First-principles data

Calculations on a neutral Ba monovacancy in langasite Ba3Fe3Si2TaO14 (46-atom cell) with r2SCAN+rVV10 (remark: not the ground state) yield a calculated widest gap near the Fermi level of 1.077 eV and a calculated gap between filled and empty levels of 1.077 eV.